Calculated properties

Compound  System  Method  Final length of the Ge-Si bond formed in the reaction [angstrom]  Final length of the Cl-Si bond formed in the reaction [angstrom]
otherwise chlorine-terminated Si(001)-2×1 surface  reaction GeH3Cl(g) → GeH3* + Cl* (dissociative adsorption) at the two atoms of one dimer (bare Si and bare Si), in-plane supercell area of 2.36 nm²  r²SCAN+rVV10  2.40  2.06